{"formula": "gallium(III) arsenide", "case": "Te on the As site adjacent to a Ga vacancy (TeAs–VGa), charge 0, spin 1, about C3v symmetry, nucleus: As with 4 Ga at 2.45 to 2.47 Å, 4.11 Å from the atom with the most spin, mean of 3 alike", "xc": "r2SCAN on HSE06 geometries", "remark": "the ground state is unsure; probably depends on the cell's size; the isotropic part lacks core polarization; in a test radical the isotropic part was over 25% off the all-electron value", "isotropic ⁷⁵As hyperfine coupling a [MHz]": 6.28, "axial ⁷⁵As hyperfine coupling b (A∥ = a + 2b) [MHz]": 6.32}